{"formula": "rearranged form of amorphous HfO2 with F, after replacing 5.0 O per nm² by 2 F each", "case": "reaction O(surface) + 2 HF(g) → 2 F(surface) + H2O(g), 1.20 nm² cell", "xc": "HSE06//r²SCAN+rVV10", "remark": "not checked against measurements; a rebuilt layer, which a real surface needn't reach; one patch of a glass that a learned potential made", "average reaction energy from zero to this coverage [eV]": -1.30, "mean ΔE_rxn from 3.3 nm⁻² up to this coverage [eV]": -1.10}
{"formula": "amorphous InGaZnO4 of low density (5.53 g/cm³)", "case": "O atom (bonded to 2 In and 2 Zn at 2.04 to 2.22 Å), defect-free, quenched sample 2", "xc": "r²SCAN with semicore states", "remark": "such values missed their lab check; a learned potential made the glass; the sign means little, as η is near 1", "¹⁷O quadrupole coupling C_Q (eQV_zz/h) [MHz]": 2.84}
{"formula": "adsorbate-free Si(001)-(2x1)", "case": "band of the antisymmetric C-H stretch of CH3 bonded to Si (2 modes per cell) at the reacting site after the step SiH3CH3(g) → SiH2CH3* + H* (at the two atoms of one dimer (bare Si and bare Si)), 2.4 nm² cell", "xc": "DFT (PBEsol)", "remark": "not checked against measurements; the product may have lower forms; rough, from few k-points", "IR intensity per cell summed over both in-plane directions [km/mol]": 3.6}
{"formula": "indium arsenide", "case": "C incorporated on the As sublattice (CAs)", "xc": "DD-RSH-CAM", "remark": "this method missed its lab check", "most positive stable charge state [e]": 0.00, "lowest stable defect charge state [e]": -1}